First-principles data

Q: What does HSE06 give for SSb<sub>4</sub>Se<sub>3</sub>Te<sub>2</sub> in Pm, #6 (remark: doubtful: it includes the strain energy of another functional's geometry)?
A: The energy of mixing from Sb4Se3Te3 and Sb4Se3S3 in the P2/m structure is 12.43 meV/atom.